NbPt3 (No. 221) | r²SCAN | DOS within ~0.2 eV of E_F: 1.291 states/eV per atom | average Fermi velocity: 2.614 10⁵ m/s
Cd4GeS5 (No. 139), at the lattice parameters of Cd4SnS5 | r²SCAN+SOC | DOS within ~0.2 eV of E_F: 0.035 states/eV per atom
HfTiS3Se (No. 8) | rVV10 (remark: doubtful: it relaxed to a cell whose proportions differ from the given one's by over 8%) | DOS within ~0.2 eV of E_F: 0.130 states/eV per atom | G_Hill: 24.66 GPa | Hill Young's modulus E_H: 61.17 GPa | second-order elastic constant C11: 128.1 GPa | second-order elastic constant C12: 27.99 GPa | second-order elastic constant C13: 11.82 GPa
IrCu8 (I4/mmm) | DFT-LDA | DOS within ~0.2 eV of E_F: 0.457 states/eV per atom
LaY2NC2 (No. 164) | r²SCAN | DOS within ~0.2 eV of E_F: 1.040 states/eV per atom
Mg5PdAl (No. 123) | SG4 | DOS within ~0.2 eV of E_F: 0.334 states/eV per atom
ZrRh2Cu (No. 123) | vdW-DF-cx | DOS within ~0.2 eV of E_F: 0.851 states/eV per atom | average Fermi velocity: 3.023 10⁵ m/s
Hf3Ru2Cu (No. 123) | SCAN+rVV10 | DOS within ~0.2 eV of E_F: 0.475 states/eV per atom
LaCoNiP2 (No. 119), +2% biaxial strain in (001), no Poisson relaxation | HSE | DOS within ~0.2 eV of E_F: 0.325 states/eV per atom | spin polarisation in the vicinity of the Fermi level: -2.76 % | maximum atom-resolved spin moment: 1.821 Bohr magnetons | E_strain: 10.81 meV per atom | half-trace of the in-plane stress tensor (compression negative): 5.100 GPa
TiVNi2Si4 (No. 123) | r²SCAN | DOS within ~0.2 eV of E_F: 0.496 states/eV per atom | spin polarisation in the vicinity of the Fermi level: 12.56 % | maximum atom-resolved spin moment: 0.986 Bohr magnetons
Zr2RhHg (No. 123) | GGA-PBEsol | DOS within ~0.2 eV of E_F: 1.363 states/eV per atom | average Fermi velocity: 2.648 10⁵ m/s
LaCu2Ga3 (No. 191), (10-10)-plane biaxial strain: -1.6% | AM05 | DOS within ~0.2 eV of E_F: 0.299 states/eV per atom | half-trace of the in-plane stress tensor (compression negative): -3.417 GPa
CaLaIrZn (No. 38) | AM05+SOC | DOS within ~0.2 eV of E_F: 0.696 states/eV per atom | average Fermi velocity: 3.332 10⁵ m/s
ordered Ga0.6In0.4Bi (No. 119), (100)-plane biaxial strain: +0.8% | optB88-vdW | DOS within ~0.2 eV of E_F: 0.148 states/eV per atom
AuVS2 (R-3m) | TASK | DOS within ~0.2 eV of E_F: 0.413 states/eV per atom | average Fermi velocity: 3.949 10⁵ m/s
CaTaN2 (No. 166) | GGA-PBEsol | DOS within ~0.2 eV of E_F: 0.317 states/eV per atom | average Fermi velocity: 6.018 10⁵ m/s | G_Hill: 156.5 GPa | Hill Young's modulus E_H: 377.6 GPa | second-order elastic constant C11: 435.3 GPa | second-order elastic constant C12: 101.5 GPa
MgNi2Ga (No. 123) | GGA-PBEsol | DOS within ~0.2 eV of E_F: 0.555 states/eV per atom | average Fermi velocity: 4.613 10⁵ m/s | G_Hill: 53.56 GPa | Hill Young's modulus E_H: 141.9 GPa | second-order elastic constant C11: 210.8 GPa | second-order elastic constant C12: 73.27 GPa
ZrTiZnIn (P4mm) | DFT-LDA | DOS within ~0.2 eV of E_F: 0.868 states/eV per atom | average Fermi velocity: 2.607 10⁵ m/s
Hf2NbSi (No. 123), at the lattice parameters of Hf2NbGa | DFT-LDA | DOS within ~0.2 eV of E_F: 0.727 states/eV per atom | average Fermi velocity: 3.517 10⁵ m/s
LaCuSi3 (No. 107) | GGA-PBEsol | DOS within ~0.2 eV of E_F: 0.414 states/eV per atom
MoCu2Ag (No. 123), at the lattice parameters of MoPt2Ag | r²SCAN | DOS within ~0.2 eV of E_F: 0.611 states/eV per atom | average Fermi velocity: 4.184 10⁵ m/s | ħω_p (directional average): 5.145 eV | ħω_p,ab: 5.803 eV | ρ × λ (directional average): 11.10 10⁻¹⁶ Ω m² | product of resistivity and electron mean free path in the ab plane: 9.010 10⁻¹⁶ Ω m²
MgPt2Ni (No. 65) | r²SCAN+rVV10 | DOS within ~0.2 eV of E_F: 0.617 states/eV per atom | average Fermi velocity: 4.708 10⁵ m/s | spin polarisation in the vicinity of the Fermi level: -45.25 % | maximum atom-resolved spin moment: 0.850 Bohr magnetons
Y2Ir2Cu (Immm) | WC | DOS within ~0.2 eV of E_F: 0.596 states/eV per atom
ordered PtSi0.75Ge0.25 (No. 6), ε_[001] = -1%, uniaxial | r²SCAN | DOS within ~0.2 eV of E_F: 0.222 states/eV per atom | E_strain: 0.921 meV per atom | applied uniaxial stress (σ > 0 for tension): -1.946 GPa
Zr2SiP3 (No. 115) | r²SCAN | DOS within ~0.2 eV of E_F: 0.265 states/eV per atom | ħω_p (directional average): 4.135 eV | ħω_p,ab: 4.894 eV | bare c-axis plasma frequency ω_p,c: 1.845 eV | ρ × λ (directional average): 19.96 10⁻¹⁶ Ω m² | product of resistivity and electron mean free path in the ab plane: 14.61 10⁻¹⁶ Ω m²
PtPdCu6 (No. 123), at the lattice parameters of PtNiCu6 | r²SCAN | DOS within ~0.2 eV of E_F: 0.378 states/eV per atom
ordered ScTe0.5S0.5 (No. 194) | r²SCAN | DOS within ~0.2 eV of E_F: 0.351 states/eV per atom
Ti4NbC4 (I4/m) | DFT-LDA | DOS within ~0.2 eV of E_F: 0.432 states/eV per atom
Al | HISS | DOS within ~0.2 eV of E_F: 0.334 states/eV per atom | average Fermi velocity: 16.45 10⁵ m/s
KMnTe2 (No. 119) | PBEsol+SOC | DOS within ~0.2 eV of E_F: 0.403 states/eV per atom | maximum atom-resolved spin moment: 3.747 Bohr magnetons | highest atom-resolved orbital moment m_L in absolute value: 0.091 Bohr magnetons
NbNi5 (Cmmm) | GGA-PBEsol | DOS within ~0.2 eV of E_F: 0.854 states/eV per atom | G_Hill: 97.57 GPa | Hill Young's modulus E_H: 256.5 GPa | polycrystalline Poisson's ratio ν (Hill average): 0.314 | longitudinal sound speed in the polycrystalline material: 6.197 km/s | speed of sound (shear waves, polycrystal): 3.225 km/s
PtNi4 (No. 87), ε_[110] = -1.5%, uniaxial | r²SCAN | DOS within ~0.2 eV of E_F: 1.152 states/eV per atom | spin polarisation in the vicinity of the Fermi level: -73.72 % | maximum atom-resolved spin moment: 0.833 Bohr magnetons | E_strain: 1.804 meV per atom | applied uniaxial stress (σ > 0 for tension): -3.377 GPa